Computed values

## Cu6InAuS4 [R-3], -0.5% biaxial strain in the (10-10) plane
PBEsol results
computed band gap: 0.00 eV

## BiTaSe4 [P-6m2]
LDA results
remark: doubtful: it includes the strain energy of another functional's geometry
energy of formation: -0.32 eV/atom